Calculated properties

RbNaAg2Se2 in #12 was studied in r2SCAN+D3(BJ)-ATM (remark: without LO-TO splitting), where its highest Γ-point phonon frequency equals 283 cm-1.

Within HSE06, PbAg2SnS4 in #23 is found to have a mean atomic volume of 24.5 Å3/atom.

Sc3Ni2Al in #123 was studied in PBEsol, where its bulk modulus K equals 101 GPa.

Within HSE06, Cu2AlBS4 in #5 is found to have a median optical transition energy of 7.665 eV.

CuCdGaS3 in #8 (P1 order with 57% unlike pairs) was studied in PBEsol, where its ΔHf equals -0.59 eV/atom.

Mo2O2ICl7 in #1 was studied in r2SCAN+rVV10, where its mean atomic volume equals 24.2 Å3/atom.

Within MACE-MPA-0 (machine-learned potential), Ag2C2N2TeSe in #156 is found to have a softest optical mode frequency at q = 0 (negative if unstable) of 11.54 cm-1.

YBiS in #129 was studied in PET-OMAD-S (machine-learned potential), where its ΔHf equals -1.31 eV/atom.

Ba2IrPtIn4 in #38 (+1% uniaxial strain along [010]) was studied in PET-OMat-S (machine-learned potential), where its mean atomic volume equals 27.5 Å3/atom.

Within PBEsol, bismuth trioxide in #159 (-2.4% biaxial strain in the (0001) plane) is found to have an E_strain of 8.819 meV/atom and an avg. in-plane stress (+ = tension) of -3.982 GPa.

Mo3Co2Cu3 in #155 (on the lattice of Mo3Rh2Cu3) was studied in r2SCAN, where its polycrystalline transverse sound velocity equals 2.398 km/s and its Debye temperature from elastic constants equals 333.6 K.

In2Au2Al3Sb7 in #160 (on the lattice of In2Ga2Al3Sb7) was studied in r2SCAN, where its theoretical Eg equals 0.00 eV.

ScInCS in #10 was studied in r2SCAN, where its DOS within ~0.2 eV of EF equals 0.115 states/eV per atom.

Au4Ge in #125 was studied in HSE06, where its DOS within ~0.2 eV of EF equals 0.145 states/eV per atom.

Within LDA, gold monosulfide in #225 is found to have a ΔHf of 0.02 eV/atom.

Within r2SCAN, In5GaAs2Sb4 in #6 (+0.5% uniaxial strain along [010]) is found to have an E_strain of 0.143 meV/atom and a uniaxial stress σ (positive in tension) of 0.289 GPa.

Within r2SCAN, CaRhCoP2 in I-4m2 (at 16 GPa) is found to have a lattice parameter along the a axis of 3.824 Å, a c of 9.259 Å, a density ρ of 6.473 g/cm^3, an average nearest-neighbour interatomic distance of 2.369 Å, a minimum first-shell coordination distance d_min of Co of 2.266 Å and a maximum first-shell bond length around cobalt of 2.266 Å.

Within r2SCAN+rVV10, Sn2Ge2SeTe3 in Pm (-1.6% uniaxial strain along [010]) is found to have an E_strain of 1.065 meV/atom and a uniaxial stress σ (positive in tension) of -0.711 GPa.

Within r2SCAN, Ti5Pd2NiSi8 in #6 (-2% biaxial strain in the (001) plane) is found to have a maximum first-shell bond length around nickel of 2.446 Å and an ε⊥ (normal to the (001) plane) of 1.763 %.

Al6N3P2As in #25 was studied in PBEsol, where its DOS within ~0.4 eV of EF equals 0.151 states/eV per atom.

BeCu2SiS4 in #82 was studied in HSE06, where its theoretical Eg equals 3.06 eV.

strontium copper tungstate in #12 was studied in PBEsol, where its magnetic moment equals 0.10 μB/atom.

C2H6Hg in P21/c (at 1 GPa) was studied in HSE06+D3 (remark: doubtful), where its harmonic mean of the directional hole effective masses equals 1.849 m0.

PdNiInSn in #99 (-3.6% uniaxial strain along [001]) was studied in PBEsol, where its DOS within ~0.2 eV of EF equals 0.370 states/eV per atom, its average Fermi velocity equals 6.719 10⁵ m/s, its E_strain equals 11.79 meV/atom and its uniaxial stress σ (positive in tension) equals -6.355 GPa.

dinitrogen monoxide in #62 (at 2 GPa) was studied in GLLB-SC (remark: doubtful), where its electron effective mass m* equals 5.09 m0.

lithium selenogallate in #72 was studied in SCAN, where its harmonic mean of the directional hole effective masses equals 0.521 m0.

FeCoSi in #62 was studied in PBEsol, where its theoretical Eg equals 0.00 eV.

Within HSE06+BSE, KB3S5 in P1 is found to have a binding energy of the lowest zero-momentum exciton of 0.979 eV, a lowest bright exciton energy of 2.914 eV and a refractive index at λ = 589 nm from the Bethe–Salpeter equation of 2.317.

MgCd2Zn3Te6 in #8 (-2.25% biaxial strain in the (010) plane) was studied in HSE06, where its theoretical Eg equals 1.85 eV.

Within PBEsol, Cr3Fe5 in #65 (+1% biaxial strain in the (001) plane) (remark: doubtful) is found to have a DOS within ~0.2 eV of EF of 1.100 states/eV per atom, a spin polarization P close to the Fermi level of -18.85 %, a highest spin magnetic moment among all atomic sites of 1.039 μ_B, an E_strain of 1.823 meV/atom and an avg. in-plane stress (+ = tension) of 2.831 GPa.

NbFe2Pd8 in #12 was studied in PET-OMat-S (machine-learned potential), where its Hill shear modulus equals 59.88 GPa, its modulus of elasticity (Hill average) equals 159.8 GPa, its Poisson's ratio (Hill) equals 0.334, its polycrystalline longitudinal sound velocity equals 4.756 km/s, its polycrystalline transverse sound velocity equals 2.375 km/s and its Debye temperature from elastic constants equals 321.6 K.

Within G0W0+BSE, SrLi2Se2 in #141 is found to have a refractive index at λ = 589 nm from the Bethe–Salpeter equation of 2.297.